Simulation summary

r²SCAN+rVV10+SOC predicts that a neutral tin-on-sulfur antisite (Sn_S) (site 2 of 3) in SnZr2S6 [P-3m1] (36-atom simulation cell, with respect to the elemental phases) has a formation energy of 2.20 eV.
PBEsol gives a neutral sulfur-on-tin antisite (S_Sn) in SnPb3S4 [P-1] (32-atom simulation cell, with respect to the elemental phases) (remark: doubtful) a formation energy of 1.81 eV.
PBEsol gives ZnCu2GeTe2Se2 [Fmm2] a density of states within about 0.4 eV of the Fermi level of 0.177 states/eV per atom and an energy of mixing from Cu2ZnGeTe4 and Cu2ZnGeSe4 in the I-42m structure of 19.38 meV/atom.
r²SCAN gives a neutral missing phosphorus atom (v_P) in ordered AlP0.25As0.75 [Pm] (supercell size: 32 atoms) a net spin moment of the cell of 0.999 μB and a largest spin moment on one atom of 0.091 μB.
HISS+SOC predicts that a (11-20) film of CsPtF6 (about 8 Å thick (on the ordered crystal's own axes), with Cl for the outermost F) has a work function of 8.06 eV.
PET-OMat-S (machine-learned potential) predicts that the (10-11) surface of V7Fe6 [R-3m] (4.0 Å film) has a surface energy of 2.82 J/m².
PET-MAD-S 1.6 (machine-learned potential) predicts that the (10-10) surface of UOs2 [P63/mmc] (14.0 Å film) has a surface energy of 2.64 J/m².
PBEsol predicts that a substitutional cadmium impurity at the gold site (Cd_Au) in GaAu2Sr [P6_3/mmc] (1 out of 16) has a density of states within about 0.4 eV of the Fermi level of 0.472 states/eV per atom.
Experiment gives BN (F-43m) a band gap of 6.1 eV (zinc blende, indirect). LDA gives c-BN a calculated widest gap near the Fermi level of 4.348 eV and a calculated gap between filled and empty levels of 4.348 eV.
optB88-vdW gives a neutral Se vacancy (site 2 of 2) in Pd3Se4 [R-3m] (28-atom cell, Pd-rich) (remark: doubtful: it includes the strain energy of another functional's geometry) a formation energy of 0.96 eV.
PBEsol+DMFT gives Ni4PtFe3 [Pmmm] a largest lasting moment of a d shell in the paramagnet of 2.607 μB and a largest instantaneous moment of a d shell of 2.811 μB.
LDA gives a sheet of AlB7N4P4 [Cm] (1 layer) (remark: doubtful: the k-mesh, or the interpolation on it, may be too coarse) a work function of 5.29 eV.
r²SCAN gives Sc substituting for Sr (site 1 of 2) in BaSr2Cu [R3m] (1 in 14) a lattice constant a of 4.430 Å, a lattice constant c of 32.18 Å, a mean distance from the doped site to its 3 nearest neighbours of 2.650 Å and a change in volume per atom of -2.998 %.
HSE06 gives MoKCs2Br3Cl3 [Fmm2] a calculated band gap of 3.44 eV.
r²SCAN gives Fe substituting for In in InTe [Fm-3m] (1 in 16) (remark: doubtful: the run may have ended in a false, metastable or unconverged electronic or spin state) a lattice constant a of 6.196 Å, a mean distance from the doped site to its 6 nearest neighbours of 2.870 Å and a change in volume per atom of -1.507 %.
PBEsol predicts that IrRuBaGe2 [I-4m2] has a formation energy of -0.56 eV per atom.
optB88-vdW predicts that a neutral F interstitial in HfTiSe4 [Imma] (24-atom cell) has a calculated gap between filled and empty levels of 0.000 eV.
MACE-MPA-0 (machine-learned potential) gives neutral nitrogen at an interstitial site (N_i) in Ti2ScBa3O9 [P-3m1] (30-atom simulation cell, with respect to the elemental phases) a formation energy of 2.19 eV.
PBEsol predicts that the (100) surface of SnCdNa2S4 [I-4] (thickness t = 9.7 Å) has a mean distance to the nearest neighbour of 2.485 Å, a distance between the film's outermost nuclei of 9.541 Å and a shortest distance between two atoms of 2.346 Å.
r²SCAN gives Rh4Co [C2/m] a magnetic moment of 0.49 μB per atom.
HSE06 predicts that a neutral native germanium interstitial (Ge_i) in ordered Ge0.4Si0.6 [I-4m2] (50-atom supercell, Si-rich conditions) (remark: doubtful: it includes the strain energy of another functional's geometry) has a formation energy of 4.79 eV.
LDA predicts that Ge3SSe5 [P31m] has a formation energy of -0.18 eV per atom.
LDA predicts that a neutral Te vacancy (site 3 of 5) in In2Sb2SeTe5 [Cm] (30-atom cell, from the pure elements) (remark: doubtful: it includes the strain energy of another functional's geometry) has a formation energy of 1.51 eV.
r²SCAN gives the (10-11) surface of RhIr2 [P-3m1] (thickness t = 11.0 Å) a mean distance to the nearest neighbour of 2.637 Å, a distance between the film's outermost nuclei of 9.960 Å and a shortest distance between two atoms of 2.593 Å.
r²SCAN predicts that a neutral Ni vacancy in TaNi3 [Pm-3n] (32-atom cell) has a density of states within about 0.4 eV of the Fermi level of 0.812 states/eV per atom.
WC gives a film, in (001) orientation, of CeSbTe (around 9 angstroms thick, outermost tellurium swapped out for sulfur) a largest spin moment on one atom of 0.709 μB.
r²SCAN gives a substitutional gold impurity at the molybdenum site (Au_Mo) in rocksaline MoMgN2 (1 out of 8) a substitution energy of 9.37 eV.
r²SCAN predicts that a neutral O vacancy (site 1 of 2) in CaHfV2O8 [I-4m2] (36-atom cell, from the pure elements) has a formation energy of 5.54 eV.
HSE06 gives a substitutional tellurium impurity at the antimony site (Te_Sb) in Ga4NP2Sb [Pmm2] (1 out of 4) a density of states within about 0.4 eV of the Fermi level of 0.105 states/eV per atom.
r²SCAN gives the (100) surface of CoMoNbTi [Imm2] (thickness t = 8.0 Å) (remark: doubtful: it includes the strain energy of another functional's geometry) a surface energy of 2.47 J/m².
r²SCAN gives a substitutional titanium impurity at the calcium site (Ti_Ca) (site 1 of 3) in Ca6Si2O [P2_1/c] (1 out of 24) a calculated widest gap near the Fermi level of 0.243 eV and a calculated gap between filled and empty levels of 0.243 eV.
r²SCAN+SOC gives the (110) surface of Mo2Ti [I4/mmm] (thickness t = 11.0 Å) a surface energy of 2.61 J/m².